Relaxed structures from a DFT study of Mn on Al's site at the Al core of the 30° Shockley partial in AlAs (F-43m)

They can include metastable forms and reference structures, such as a clean host or a free molecule. Learned potentials proposed many of the starting structures, and made any amorphous part.

The host after the guest has left (288 Al and 288 As atoms), relaxed in r2SCAN:
576
Lattice="21.4726 -19.6914 0.9582 20.3661 19.6914 -0.876 0 0 16.0645" pbc="T T T"
As 12.514 9.412 -0.372
Al 14.848 10.226 -0.256
Al 28.778 10.282 -0.303
As 17.213 6.139 -0.202
As 24.191 6.146 -0.162
Al 19.534 6.955 -0.166
Al 26.496 6.983 -0.214
As 19.517 9.416 -0.184
As 26.473 9.434 -0.223
Al 21.838 10.238 -0.175
As 14.874 12.697 -0.238
Al 17.209 13.509 -0.156
Al 24.17 13.526 -0.169
As 21.946 2.863 -0.08
Al 17.267 3.677 -0.131
Al 24.247 3.69 -0.098
As 21.85 12.697 -0.144
As 17.269 15.972 -0.072
As 24.213 15.983 -0.095
Al 15.085 0.404 0.041
Al 22.079 0.408 0.043
Al 19.609 16.807 -0.043
As 12.783 -0.416 0.101
Al 26.892 -2.872 0.249
Al 12.936 -2.862 0.268
As 29.344 -6.958 0.39
As 31.702 -3.595 0.382
Al 10.693 -6.096 0.472
Al 31.67 -6.096 0.481
As 10.633 -3.64 0.477
As 8.402 -6.969 0.604
Al 6.173 -2.875 0.725
Al 34.082 -2.864 0.793
As 6.353 -0.418 0.862
Al 4.061 0.417 0.944
Al 32.284 0.681 0.892
As 41.24 -0.42 1.069
Al 38.954 0.419 1.115
As 34.417 -0.445 1.191
As 4.253 2.878 1.203
Al 6.614 3.675 1.275
Al 34.576 3.782 1.437
As 6.659 6.145 1.373
As 34.602 6.219 1.497
As 32.291 3.012 1.65
Al 9.006 6.92 1.551
Al 11.345 10.25 1.612
As 11.402 2.794 1.667
As 13.697 6.12 1.713
Al 29.947 7.047 1.679
As 29.939 9.483 1.692
Al 13.727 3.647 1.788
Al 27.71 3.708 1.823
As 27.663 6.163 1.785
Al 16.025 6.943 1.791
Al 23.021 6.962 1.843
As 16.019 9.41 1.764
As 22.997 9.418 1.83
Al 18.347 10.228 1.82
Al 25.31 10.245 1.795
As 25.31 12.696 1.829
As 18.458 2.865 1.895
As 25.42 2.867 1.913
Al 20.769 3.682 1.914
As 20.708 6.14 1.85
As 18.369 12.691 1.851
Al 20.696 13.517 1.872
Al 23.081 16.817 1.935
As 16.302 -0.412 2.049
As 30.302 -0.355 2.018
Al 18.599 0.409 2.034
As 20.75 15.977 1.952
As 23.258 -0.419 2.066
Al 11.589 0.352 2.131
Al 25.55 0.413 2.052
As 18.754 -16.811 2.191
Al 21.081 -15.982 2.163
As 21.147 -13.521 2.244
As 21.083 -3.687 2.184
Al 16.416 -2.865 2.192
Al 23.395 -2.875 2.195
Al 16.545 -12.668 2.297
Al 23.476 -12.703 2.258
As 16.54 -10.22 2.325
As 23.497 -10.24 2.285
Al 18.854 -9.409 2.283
Al 25.828 -9.433 2.331
As 18.828 -6.956 2.265
As 25.823 -6.964 2.303
Al 14.174 -6.137 2.332
Al 21.142 -6.143 2.253
As 14.118 -3.691 2.268
As 28.125 -3.672 2.281
Al 30.445 -2.804 2.315
Al 11.888 -9.396 2.442
Al 28.151 -6.145 2.372
As 30.496 -10.285 2.471
As 11.864 -6.952 2.451
As 32.837 -6.953 2.519
Al 7.255 -6.164 2.638
Al 9.559 -2.841 2.597
Al 35.184 -6.181 2.725
As 7.268 -3.725 2.716
As 35.241 -3.713 2.806
Al 37.595 -2.89 2.903
As 2.872 -0.409 2.943
Al 7.484 0.405 2.931
Al 0.578 0.42 3.003
As 37.81 -0.428 3.121
As 9.643 -0.521 3.236
Al 35.553 0.456 3.163
As 7.767 2.856 3.299
As 35.687 2.904 3.421
Al 33.44 7.022 3.516
Al 10.153 3.57 3.606
Al 31.113 3.802 3.637
As 10.172 6.068 3.592
As 12.511 9.407 3.644
As 31.121 6.234 3.662
Al 12.499 6.922 3.696
Al 28.776 10.266 3.716
As 14.951 2.845 3.827
As 28.864 2.899 3.847
As 17.211 6.138 3.814
Al 19.532 6.954 3.849
Al 26.493 6.975 3.796
As 19.513 9.414 3.832
As 26.471 9.424 3.792
Al 14.845 10.218 3.763
Al 21.834 10.236 3.841
As 14.873 12.689 3.784
Al 24.163 13.523 3.849
As 21.95 2.862 3.931
Al 17.265 3.677 3.883
Al 24.249 3.691 3.909
As 24.189 6.144 3.852
As 21.843 12.694 3.874
Al 17.208 13.504 3.861
As 17.266 15.969 3.946
As 24.2 15.979 3.93
As 19.794 -0.413 4.05
Al 29.044 0.456 3.965
Al 19.606 16.805 3.973
As 12.893 -0.439 4.136
As 26.761 -0.414 4.067
Al 15.165 0.391 4.071
Al 22.088 0.408 4.053
As 22.224 -16.808 4.162
Al 17.636 -15.967 4.218
Al 24.566 -15.99 4.176
As 17.604 -3.689 4.198
As 24.592 -3.689 4.221
Al 19.907 -2.868 4.178
As 17.681 -13.511 4.292
As 24.631 -13.525 4.265
Al 20.001 -12.692 4.26
Al 26.97 -12.721 4.333
As 20.011 -10.234 4.288
Al 15.376 -9.411 4.34
Al 22.333 -9.42 4.289
As 15.352 -6.965 4.325
As 22.317 -6.96 4.268
Al 24.64 -6.152 4.296
Al 17.659 -6.142 4.27
Al 12.977 -2.886 4.299
Al 26.912 -2.872 4.254
As 13.064 -10.232 4.419
As 26.996 -10.249 4.353
As 29.34 -6.957 4.406
As 31.687 -3.61 4.395
Al 29.331 -9.442 4.456
Al 10.731 -6.197 4.512
Al 31.668 -6.111 4.497
As 10.708 -3.771 4.545
As 8.408 -6.988 4.626
Al 6.153 -2.872 4.749
Al 34.05 -2.9 4.798
As 6.269 -0.409 4.919
Al 3.996 0.422 4.996
As 34.32 -0.426 5.12
As 41.242 -0.421 5.081
Al 38.962 0.424 5.136
As 4.236 2.882 5.232
Al 6.598 3.679 5.3
As 6.652 6.146 5.398
Al 32.255 0.674 5.542
Al 34.606 3.792 5.451
As 34.595 6.223 5.513
Al 9.002 6.918 5.567
Al 11.343 10.246 5.628
As 11.386 2.759 5.677
As 32.278 3.049 5.663
As 13.689 6.101 5.726
Al 29.951 7.016 5.685
As 29.945 9.452 5.702
Al 13.722 3.623 5.799
Al 27.692 3.715 5.847
As 27.659 6.162 5.801
Al 16.019 6.933 5.807
As 16.014 9.402 5.783
As 22.992 9.413 5.845
Al 18.343 10.222 5.838
Al 25.304 10.233 5.808
As 25.299 12.681 5.843
As 18.466 2.865 5.905
As 25.412 2.864 5.927
Al 20.773 3.685 5.925
As 20.708 6.14 5.864
Al 23.019 6.96 5.857
As 18.362 12.686 5.869
Al 20.688 13.511 5.89
Al 18.646 0.412 6.05
As 20.734 15.971 5.972
Al 23.059 16.812 5.955
As 16.373 -0.425 6.065
As 23.273 -0.418 6.074
As 30.193 -0.407 6.072
Al 11.599 0.314 6.109
Al 25.57 0.412 6.054
As 18.757 -16.807 6.214
Al 21.084 -15.979 6.183
As 21.088 -3.686 6.198
Al 16.451 -2.878 6.208
Al 23.401 -2.874 6.209
As 21.146 -13.518 6.262
Al 16.547 -12.669 6.313
Al 23.475 -12.702 6.274
As 16.537 -10.223 6.342
As 23.495 -10.239 6.302
Al 18.853 -9.409 6.299
As 18.829 -6.956 6.28
As 25.819 -6.966 6.322
Al 14.198 -6.17 6.348
Al 21.144 -6.143 6.268
As 14.165 -3.724 6.282
As 28.116 -3.68 6.304
Al 25.826 -9.434 6.352
Al 28.147 -6.154 6.392
Al 30.449 -2.874 6.357
As 30.493 -10.286 6.488
Al 11.909 -9.47 6.454
As 11.912 -7.046 6.466
As 32.835 -6.956 6.538
Al 9.563 -3.019 6.608
Al 7.245 -6.195 6.651
Al 35.178 -6.176 6.739
As 7.239 -3.757 6.733
As 35.225 -3.699 6.82
Al 37.584 -2.892 6.915
As 2.812 -0.414 6.977
Al 0.535 0.424 7.032
Al 7.348 0.407 6.996
As 37.753 -0.423 7.115
As 9.537 -0.623 7.227
Al 35.493 0.471 7.17
As 7.773 2.839 7.317
As 35.67 2.911 7.448
Al 10.169 3.567 7.624
As 10.172 6.062 7.606
Al 33.445 7.01 7.552
Al 31.084 3.805 7.698
As 31.12 6.231 7.685
Al 12.502 6.92 7.708
As 12.509 9.405 7.659
Al 28.775 10.247 7.725
As 14.964 2.849 7.837
As 17.215 6.138 7.828
Al 26.488 6.973 7.814
As 19.514 9.411 7.848
As 26.467 9.419 7.807
Al 14.842 10.223 7.778
As 14.864 12.698 7.801
As 21.945 2.861 7.945
As 28.842 2.899 7.871
Al 17.278 3.678 7.894
Al 24.242 3.69 7.926
As 24.186 6.142 7.866
Al 19.535 6.953 7.865
Al 21.834 10.231 7.857
As 21.84 12.688 7.89
Al 17.201 13.506 7.876
Al 24.158 13.513 7.865
As 24.184 15.968 7.941
Al 15.213 0.398 8.048
As 17.251 15.973 7.963
Al 19.589 16.806 7.99
As 12.963 -0.462 8.066
As 19.802 -0.415 8.077
As 26.729 -0.422 8.093
Al 22.092 0.407 8.065
Al 28.994 0.463 8.052
As 22.214 -16.807 8.187
Al 17.631 -15.966 8.238
Al 24.556 -15.983 8.203
As 17.616 -3.693 8.225
As 24.585 -3.692 8.241
Al 19.916 -2.869 8.197
As 17.672 -13.51 8.313
As 24.625 -13.521 8.285
Al 19.996 -12.692 8.277
As 20.005 -10.234 8.306
Al 22.328 -9.421 8.307
As 22.312 -6.961 8.286
Al 24.635 -6.155 8.316
Al 17.666 -6.146 8.292
Al 13.013 -2.915 8.292
Al 26.904 -2.88 8.282
Al 26.968 -12.729 8.362
As 26.994 -10.255 8.374
Al 15.379 -9.419 8.364
As 15.359 -6.973 8.353
As 29.336 -6.963 8.427
As 31.683 -3.623 8.434
As 13.069 -10.25 8.457
Al 29.328 -9.448 8.475
Al 10.755 -6.299 8.496
Al 31.666 -6.125 8.521
As 10.779 -3.897 8.502
As 8.408 -7.008 8.634
Al 6.128 -2.878 8.765
Al 34.044 -2.893 8.829
As 6.183 -0.418 8.973
Al 3.936 0.432 9.016
As 41.184 -0.418 9.097
As 34.29 -0.416 9.151
Al 38.899 0.425 9.156
As 4.236 2.883 9.249
Al 6.615 3.645 9.335
As 6.657 6.121 9.42
Al 34.594 3.788 9.499
As 34.59 6.22 9.551
Al 9.004 6.909 9.586
Al 11.343 10.242 9.646
Al 32.24 0.676 9.695
As 11.441 2.801 9.691
As 32.264 3.054 9.704
As 13.706 6.129 9.74
Al 29.945 7.024 9.71
As 29.943 9.458 9.718
As 9.604 -0.63 9.81
Al 13.759 3.662 9.811
As 27.653 6.167 9.818
Al 16.033 6.948 9.822
As 16.02 9.413 9.795
Al 25.309 10.237 9.826
As 18.466 2.865 9.924
As 25.399 2.865 9.943
Al 20.775 3.683 9.944
Al 27.676 3.721 9.883
As 20.71 6.139 9.881
Al 23.022 6.96 9.876
As 22.996 9.414 9.862
Al 18.347 10.227 9.852
As 18.363 12.689 9.881
As 25.308 12.687 9.856
Al 20.688 13.511 9.904
Al 11.806 0.371 10.041
As 20.73 15.969 9.982
Al 23.053 16.808 9.967
As 16.348 -0.418 10.089
As 23.243 -0.422 10.093
As 30.165 -0.417 10.099
Al 18.632 0.411 10.072
Al 25.529 0.412 10.076
As 18.738 -16.809 10.235
Al 21.068 -15.978 10.202
As 21.082 -3.689 10.222
Al 16.45 -2.872 10.227
Al 23.392 -2.877 10.23
As 21.137 -13.518 10.28
Al 16.542 -12.671 10.34
Al 23.467 -12.702 10.294
As 23.49 -10.239 10.319
Al 18.85 -9.411 10.321
As 18.825 -6.958 10.306
As 25.814 -6.969 10.34
Al 21.14 -6.146 10.289
As 14.164 -3.715 10.307
As 28.107 -3.685 10.328
As 16.534 -10.224 10.369
Al 25.822 -9.436 10.37
Al 14.195 -6.164 10.367
Al 28.143 -6.159 10.414
Al 30.439 -2.881 10.396
As 30.494 -10.294 10.504
Al 11.908 -9.464 10.489
As 11.908 -7.039 10.503
Al 9.597 -3.016 10.456
As 32.834 -6.961 10.559
Al 7.254 -6.18 10.659
As 7.266 -3.738 10.729
Al 35.173 -6.164 10.761
As 35.213 -3.685 10.854
Al 37.574 -2.886 10.937
Al 7.557 0.333 10.94
As 2.773 -0.419 10.987
Al 0.509 0.427 11.037
As 37.719 -0.419 11.149
Al 35.44 0.456 11.267
As 7.833 2.788 11.33
As 35.656 2.904 11.487
Al 10.201 3.569 11.648
As 10.183 6.065 11.62
Al 33.432 7.021 11.589
Al 31.075 3.816 11.747
As 31.107 6.245 11.703
Al 12.509 6.927 11.726
As 12.513 9.41 11.676
Al 28.777 10.268 11.739
As 17.217 6.141 11.845
Al 26.492 6.976 11.839
As 26.472 9.426 11.825
Al 14.846 10.226 11.792
As 14.871 12.697 11.811
As 14.962 2.86 11.857
As 28.831 2.896 11.883
Al 17.277 3.681 11.913
As 24.188 6.143 11.886
Al 19.538 6.955 11.882
As 19.517 9.415 11.864
Al 21.837 10.235 11.873
As 21.844 12.693 11.903
Al 17.207 13.508 11.891
Al 24.163 13.521 11.876
As 24.199 15.975 11.945
As 21.946 2.862 11.968
Al 24.246 3.689 11.953
As 17.263 15.971 11.972
Al 19.6 16.806 12.005
As 12.881 -0.433 12.117
As 19.782 -0.413 12.104
As 26.682 -0.422 12.094
Al 15.156 0.405 12.067
Al 22.079 0.407 12.093
Al 28.944 0.453 12.06
As 22.211 -16.806 12.197
Al 24.554 -15.982 12.216
Al 19.905 -2.868 12.22
Al 17.612 -15.971 12.263
As 17.669 -13.514 12.334
As 24.624 -13.521 12.299
Al 19.991 -12.695 12.298
As 20.004 -10.237 12.325
Al 22.326 -9.424 12.325
As 22.309 -6.965 12.304
Al 24.63 -6.157 12.333
Al 17.657 -6.14 12.314
As 17.602 -3.686 12.251
As 24.575 -3.696 12.258
Al 12.982 -2.887 12.296
Al 26.891 -2.876 12.303
Al 26.969 -12.732 12.374
As 26.994 -10.259 12.387
Al 15.372 -9.409 12.388
As 15.348 -6.96 12.38
As 29.337 -6.966 12.443
As 13.061 -10.232 12.494
Al 29.329 -9.449 12.49
Al 10.733 -6.196 12.497
Al 31.665 -6.116 12.539
As 10.717 -3.768 12.485
As 31.689 -3.62 12.457
As 8.411 -6.986 12.646
Al 6.148 -2.865 12.771
Al 34.043 -2.827 12.865
As 6.231 -0.407 12.9
Al 3.967 0.425 12.981
As 41.216 -0.421 13.119
As 34.176 -0.366 13.217
Al 38.934 0.42 13.162
As 4.248 2.878 13.251
Al 6.633 3.631 13.33
As 6.664 6.113 13.422
Al 34.541 3.775 13.529
As 34.588 6.214 13.571
Al 9.007 6.912 13.597
As 11.436 2.809 13.718
As 32.233 3.034 13.701
Al 29.945 7.047 13.728
As 29.939 9.483 13.735
Al 11.345 10.247 13.663
As 9.456 -0.546 13.772
Al 13.749 3.664 13.834
As 13.707 6.132 13.758
As 27.66 6.164 13.839
Al 16.033 6.95 13.838
As 16.023 9.416 13.811
Al 25.31 10.243 13.842
As 18.459 2.866 13.944
Al 27.704 3.71 13.917
As 20.709 6.139 13.899
Al 23.022 6.961 13.894
As 22.997 9.416 13.878
Al 18.351 10.231 13.869
As 18.369 12.694 13.898
As 25.308 12.693 13.87
Al 20.696 13.517 13.92
As 30.074 -0.434 14.032
As 25.414 2.867 13.967
Al 20.77 3.682 13.964
As 20.748 15.977 13.998
Al 23.079 16.815 13.979
As 16.294 -0.407 14.116
As 23.249 -0.42 14.116
Al 11.637 0.358 14.088
Al 18.595 0.411 14.093
Al 25.54 0.412 14.103
As 18.746 -16.812 14.247
Al 21.071 -15.981 14.217
As 21.079 -3.689 14.239
Al 16.419 -2.861 14.247
Al 23.39 -2.875 14.248
As 21.141 -13.522 14.295
Al 23.469 -12.705 14.31
As 23.49 -10.244 14.335
Al 18.849 -9.411 14.337
As 18.824 -6.957 14.321
Al 21.139 -6.145 14.306
As 14.122 -3.683 14.328
As 28.092 -3.699 14.34
Al 16.534 -12.672 14.357
As 16.534 -10.223 14.384
Al 25.821 -9.439 14.382
As 25.81 -6.975 14.353
Al 28.136 -6.163 14.427
Al 14.174 -6.133 14.387
Al 30.407 -2.848 14.386
Al 32.201 0.681 14.355
As 30.496 -10.291 14.519
Al 11.889 -9.397 14.507
As 11.867 -6.952 14.525
Al 9.543 -2.847 14.471
As 32.839 -6.957 14.573
Al 7.252 -6.168 14.673
As 7.263 -3.733 14.74
Al 35.181 -6.167 14.769
As 35.238 -3.697 14.848
Al 37.595 -2.887 14.948
Al 7.544 0.374 14.908
As 2.849 -0.413 15.002
Al 0.562 0.421 15.057
As 37.796 -0.43 15.151
Al 35.51 0.389 15.218
As 7.809 2.821 15.355
As 35.665 2.862 15.479
As 10.179 6.076 15.638
Al 33.429 7.044 15.589
Al 10.182 3.583 15.656
Al 31.137 3.853 15.743
As 31.106 6.279 15.723
Al 12.507 6.928 15.744
As 14.949 2.859 15.878
As 28.891 2.874 15.902
As 19.78 -0.412 16.11
As 26.704 -0.42 16.13
Al 28.995 0.401 16.076
As 22.224 -16.809 16.208
Al 24.567 -15.989 16.223
Al 19.9 -2.866 16.232
Al 17.605 -15.981 16.269
As 17.674 -13.522 16.344
As 24.632 -13.525 16.313
Al 19.993 -12.699 16.311
As 20.007 -10.24 16.339
Al 22.328 -9.425 16.34
As 22.311 -6.966 16.319
Al 24.633 -6.157 16.347
Al 17.654 -6.135 16.324
As 17.594 -3.682 16.258
As 24.578 -3.697 16.273
Al 26.974 -12.728 16.376
As 26.998 -10.254 16.397
Al 15.373 -9.398 16.397
As 15.345 -6.95 16.385
As 13.059 -10.207 16.492
Al 29.333 -9.443 16.504
